Computed values

| compound | symmetry | theory | calculated band gap [eV] |
|---|---|---|---|
| tetragonal GaCrTaO₆ | No. 102 | hybrid DFT (HSE06) | 1.82 |
| tetragonal WPd₉Zn₂ | No. 123 | DFT (r2SCAN) | 0.00 |